Relaxed structures from a DFT study of N on O's site next to Ti on In's site in In2O3 (Ia-3)

They can include metastable forms, forms that only their symmetry keeps from distorting, and reference structures, such as a clean host or a free molecule. Many lattices were held, and may come from another functional. Learned potentials proposed many of the starting structures, and made any amorphous part.

A supercell with the defect (31 In, 1 N, 47 O and 1 Ti atoms), relaxed in r2SCAN:
80
Lattice="0 10.157 0 0 0 -10.157 -10.157 0 0" pbc="T T T"
O -6.507 1.338 -9.191
O -3.652 3.735 -9.193
O -8.732 6.411 -9.178
O -1.44 8.804 -9.173
O -0.963 1.407 -8.83
O -9.193 3.654 -8.819
O -1.339 6.044 -8.771
O -4.103 6.502 -8.82
O -6.063 8.722 -8.83
O -3.74 0.966 -8.733
O -6.42 4.109 -8.73
O -8.829 9.185 -8.723
In -5.081 2.534 -7.966
In 0.001 7.618 -7.96
In -7.968 5.071 -7.616
In -2.884 5.076 -7.627
In -7.278 10.151 -7.626
In -2.199 10.154 -7.621
In -0.004 2.536 -7.28
In -5.082 7.618 -7.284
O -8.816 0.973 -6.507
O -1.344 4.113 -6.509
O -6.43 6.048 -6.499
O -3.732 9.178 -6.495
O -6.047 1.425 -6.417
O -4.115 3.647 -6.421
O -9.192 6.497 -6.405
O -0.98 8.727 -6.401
O -1.425 1.328 -6.034
O -8.745 3.753 -6.022
O -3.661 6.407 -6.049
O -6.498 8.82 -6.045
In -5.072 -0.001 -5.079
In -7.625 2.191 -5.077
In -2.541 2.884 -5.081
In -5.09 5.072 -5.082
In -0.012 5.108 -5.061
In -7.628 7.288 -5.084
In -2.526 7.93 -5.071
In -10.155 10.139 -5.083
O -3.637 1.325 -4.103
O -6.53 3.753 -4.099
O -1.403 6.435 -4.097
O -8.79 8.772 -4.149
O -6.432 0.959 -3.657
O -9.205 1.408 -3.745
O -0.958 3.656 -3.746
O -3.745 4.106 -3.656
O -6.072 6.512 -3.741
O -4.071 8.725 -3.737
O -8.913 6.201 -3.519
O -1.234 9.048 -3.522
In -5.088 2.533 -2.877
Ti -10.105 7.683 -2.802
In -2.181 5.094 -2.568
In -7.29 5.113 -2.529
In -7.993 10.125 -2.55
In -2.864 10.138 -2.532
In -10.153 2.542 -2.198
In -5.074 7.621 -2.193
O -0.907 6.569 -1.45
O -1.356 0.995 -1.442
O -8.813 4.117 -1.437
O -3.71 6.05 -1.429
N -9.275 8.631 -1.445
O -6.408 9.195 -1.444
O -4.113 1.421 -1.341
O -6.05 3.661 -1.342
O -8.741 1.346 -0.972
O -1.42 3.77 -0.975
O -6.483 6.421 -0.962
O -3.648 8.816 -0.965
In -2.534 2.201 -0.005
In -7.62 2.879 -0.002
In -10.143 5.098 -0.025
In -5.074 5.077 -0.001
In -2.526 7.274 -0.019
In -7.66 7.964 -0.046
In -0.011 10.111 -0.047
In -5.085 10.154 -0.002

A supercell with the defect (31 In, 1 N, 47 O and 1 Ti atoms), relaxed in HSE06:
80
Lattice="0 10.157 0 0 0 -10.157 -10.157 0 0" pbc="T T T"
O -6.507 1.337 -9.183
O -3.651 3.736 -9.186
O -8.732 6.409 -9.174
O -1.44 8.805 -9.169
O -0.972 1.406 -8.83
O -9.185 3.655 -8.819
O -1.336 6.051 -8.778
O -4.098 6.501 -8.82
O -6.069 8.722 -8.83
O -3.743 0.972 -8.733
O -6.417 4.103 -8.729
O -8.831 9.179 -8.727
In -5.081 2.534 -7.961
In -10.155 7.618 -7.96
In -7.964 5.069 -7.614
In -2.881 5.077 -7.628
In -7.281 10.151 -7.626
In -2.203 10.154 -7.621
In -0.004 2.536 -7.283
In -5.083 7.618 -7.285
O -8.818 0.979 -6.508
O -1.344 4.106 -6.511
O -6.429 6.053 -6.495
O -3.734 9.174 -6.493
O -6.054 1.424 -6.415
O -4.11 3.647 -6.418
O -9.187 6.495 -6.405
O -0.986 8.726 -6.401
O -3.663 6.406 -6.055
O -6.498 8.821 -6.05
O -1.424 1.326 -6.04
O -8.749 3.753 -6.026
In -5.072 0 -5.078
In -7.626 2.194 -5.075
In -2.541 2.88 -5.08
In -5.09 5.071 -5.08
In -0.015 5.108 -5.063
In -7.628 7.29 -5.084
In -2.527 7.926 -5.07
In -10.153 10.138 -5.087
O -3.637 1.323 -4.095
O -6.532 3.754 -4.091
O -1.405 6.429 -4.098
O -8.794 8.772 -4.149
O -6.431 0.966 -3.657
O -9.199 1.404 -3.746
O -0.964 3.656 -3.747
O -3.746 4.1 -3.656
O -6.076 6.512 -3.741
O -4.066 8.726 -3.738
O -8.911 6.207 -3.52
O -1.233 9.044 -3.523
In -5.089 2.533 -2.873
Ti -10.101 7.688 -2.798
In -2.181 5.096 -2.568
In -7.292 5.115 -2.526
In -7.993 10.126 -2.549
In -2.862 10.137 -2.53
In -10.153 2.541 -2.201
In -5.073 7.622 -2.195
O -0.905 6.575 -1.455
N -9.273 8.633 -1.451
O -1.356 1 -1.442
O -8.813 4.113 -1.436
O -3.706 6.057 -1.427
O -6.408 9.19 -1.443
O -4.108 1.421 -1.338
O -6.054 3.662 -1.338
O -8.743 1.347 -0.976
O -1.417 3.773 -0.981
O -6.477 6.421 -0.967
O -3.651 8.818 -0.97
In -2.535 2.204 -0.005
In -7.619 2.877 -0.001
In -10.14 5.098 -0.026
In -5.072 5.077 0.001
In -2.526 7.277 -0.019
In -7.661 7.961 -0.049
In -0.013 10.111 -0.049
In -5.087 10.154 -0.001

A supercell with the defect (31 In, 1 N, 47 O and 1 Ti atoms), relaxed in PBEsol:
80
Lattice="0 10.157 0 0 0 -10.157 -10.157 0 0" pbc="T T T"
O -6.506 1.338 -9.189
O -3.654 3.734 -9.191
O -8.733 6.411 -9.176
O -1.439 8.803 -9.171
O -0.966 1.402 -8.831
O -9.191 3.656 -8.819
O -1.339 6.046 -8.773
O -4.099 6.5 -8.82
O -6.068 8.721 -8.832
O -3.741 0.968 -8.736
O -6.42 4.106 -8.731
O -8.83 9.182 -8.722
In -5.082 2.533 -7.967
In -10.156 7.618 -7.962
In -7.968 5.069 -7.615
In -2.885 5.075 -7.627
In -7.277 10.15 -7.626
In -2.2 10.154 -7.622
In -0.005 2.536 -7.28
In -5.082 7.618 -7.284
O -8.816 0.977 -6.507
O -1.344 4.112 -6.506
O -6.43 6.05 -6.496
O -3.731 9.176 -6.492
O -6.049 1.423 -6.418
O -4.114 3.649 -6.421
O -9.19 6.494 -6.406
O -0.984 8.727 -6.403
O -1.423 1.328 -6.037
O -8.749 3.752 -6.022
O -3.662 6.407 -6.049
O -6.493 8.82 -6.049
In -5.071 0 -5.078
In -7.626 2.19 -5.076
In -2.541 2.885 -5.08
In -5.092 5.07 -5.081
In -0.013 5.109 -5.061
In -7.627 7.289 -5.086
In -2.526 7.93 -5.071
In -10.153 10.138 -5.087
O -3.637 1.326 -4.098
O -6.531 3.752 -4.094
O -1.392 6.446 -4.084
O -8.793 8.77 -4.148
O -6.433 0.961 -3.658
O -9.204 1.405 -3.745
O -0.961 3.66 -3.745
O -3.745 4.104 -3.657
O -6.076 6.511 -3.741
O -4.066 8.727 -3.737
O -8.918 6.21 -3.516
O -1.227 9.043 -3.521
In -5.09 2.532 -2.876
Ti -10.109 7.68 -2.809
In -2.18 5.094 -2.566
In -7.998 10.122 -2.551
In -7.292 5.116 -2.527
In -2.862 10.136 -2.532
In -10.153 2.542 -2.199
In -5.074 7.621 -2.193
O -0.9 6.573 -1.45
O -1.355 0.997 -1.442
O -8.814 4.117 -1.436
O -3.707 6.053 -1.427
N -9.277 8.634 -1.442
O -6.41 9.192 -1.446
O -4.11 1.417 -1.341
O -6.053 3.665 -1.342
O -8.742 1.349 -0.975
O -1.418 3.77 -0.979
O -6.479 6.424 -0.964
O -3.65 8.815 -0.968
In -2.534 2.199 -0.006
In -7.62 2.88 -0.003
In -10.142 5.099 -0.025
In -5.074 5.078 -0.001
In -2.524 7.273 -0.02
In -7.665 7.966 -0.05
In -0.01 10.109 -0.049
In -5.087 10.152 -0.004

A supercell with the defect (31 In, 1 N, 47 O and 1 Ti atoms), relaxed in RPBE:
80
Lattice="0 10.157 0 0 0 -10.157 -10.157 0 0" pbc="T T T"
O -6.516 1.332 -9.193
O -3.643 3.739 -9.194
O -8.72 6.406 -9.181
O -1.449 8.807 -9.177
O -0.959 1.413 -8.837
O -9.196 3.645 -8.826
O -1.331 6.04 -8.761
O -4.102 6.512 -8.826
O -6.066 8.709 -8.838
O -3.746 0.963 -8.726
O -6.414 4.11 -8.721
O -8.837 9.189 -8.714
In -5.081 2.533 -7.968
In -10.156 7.617 -7.963
In -7.969 5.068 -7.615
In -2.884 5.076 -7.626
In -7.278 10.151 -7.626
In -2.197 10.154 -7.623
In -0.005 2.536 -7.279
In -5.081 7.618 -7.284
O -8.823 0.972 -6.516
O -1.336 4.118 -6.515
O -6.423 6.046 -6.508
O -3.736 9.18 -6.504
O -6.046 1.434 -6.412
O -4.117 3.638 -6.415
O -9.193 6.505 -6.401
O -0.979 8.717 -6.399
O -1.436 1.323 -6.034
O -8.737 3.758 -6.018
O -3.65 6.401 -6.044
O -6.505 8.826 -6.045
In -5.071 0 -5.079
In -7.626 2.189 -5.076
In -2.541 2.887 -5.08
In -5.092 5.07 -5.081
In -0.008 5.109 -5.057
In -7.627 7.288 -5.086
In -2.525 7.931 -5.071
In -0.002 10.14 -5.083
O -3.627 1.32 -4.104
O -6.543 3.758 -4.099
O -1.4 6.441 -4.087
O -8.783 8.777 -4.15
O -9.209 1.417 -3.75
O -0.957 3.648 -3.75
O -6.068 6.522 -3.748
O -4.074 8.716 -3.744
O -6.428 0.956 -3.648
O -3.751 4.107 -3.646
O -8.919 6.202 -3.506
O -1.227 9.052 -3.513
In -5.091 2.531 -2.878
Ti -10.106 7.682 -2.803
In -2.18 5.092 -2.567
In -7.999 10.122 -2.552
In -7.289 5.116 -2.53
In -2.864 10.137 -2.535
In -10.153 2.541 -2.195
In -5.073 7.621 -2.192
O -1.35 0.993 -1.452
O -6.404 9.198 -1.457
O -8.819 4.119 -1.448
O -3.715 6.047 -1.438
O -0.902 6.579 -1.442
N -9.277 8.624 -1.437
O -4.114 1.428 -1.336
O -6.049 3.654 -1.337
O -8.73 1.339 -0.971
O -1.43 3.776 -0.973
O -6.49 6.418 -0.959
O -3.639 8.82 -0.964
In -0.011 10.108 -0.051
In -2.534 2.198 -0.005
In -7.619 2.88 -0.004
In -10.141 5.099 -0.026
In -5.074 5.077 0
In -2.522 7.269 -0.022
In -7.664 7.969 -0.05
In -5.086 10.151 -0.003
